[r2SCAN] amorphous InGaZnO4 of low density (5.24 g/cm³), O atom (bonded to 1 In and 2 Ga; 2.78 Å from the defect) at an O vacancy holding two H (charge 0; as two H on metals; the missing O was bonded to 2 Ga and 1 Zn; nearest metals Ga at 1.7 Å, Ga at 1.9 Å, Zn at 3.4 Å, In at 3.9 Å and Ga at 4.1 Å) (remark: not checked against measurements; a learned potential made the glass; with the core hole its sign may differ): initial-state ΔBE(O 1s) vs. the O mean in the defect-free film = 0.37 eV, change in the atom's initial-state O 1s binding energy on introducing the defect = -0.35 eV